First-principles data

Compound & System & Method & Remark & Infrared band strength per cell for out-of-plane polarisation [km/mol] \\
\hline
α-cristobalite SiO$_{2}$(101) slab bearing 4.9 single silanols (≡Si-OH) per square nanometer of surface & band of the bend of OH bonded to Hf and Si (mixed with the Si-O stretch of OH bonded to Si; bend of OH bonded to Si; 2 modes per cell) at the reacting site before the step Hf-O-H* + Hf(NMe2)4 → Hf-O-Hf(NMe2)3* + HNMe2 (earlier: HfCl4 binds at O-H and loses Cl as HCl, then H2O replaces the grafted group's Cl with OH, releasing HCl (three times)), 1.6 nm² cell & GGA-PBEsol & not checked against measurements & 210 \\